Simulation summary

Nb2W2Mo (Cm) | DFT (PBEsol) | volume 16.2 Å³ per atom
Sn2ZnSeTe2 (P3m1) | PET-OMat-S (machine-learned potential) | volume 29.8 Å³ per atom
WSe3 (P4/ncc), -1% biaxial strain in the (001) plane | GFN1-xTB (tight binding) (remark: doubtful: it relaxed to a cell whose proportions differ from the given one's by over 8%) | volume 26.2 Å³ per atom
rhombohedral ordered Ge$_{0.3}$Si$_{0.7}$ (#160), (0001)-plane biaxial strain: +2% | PET-OMAD-S (machine-learned potential) | volume 21.4 Å³ per atom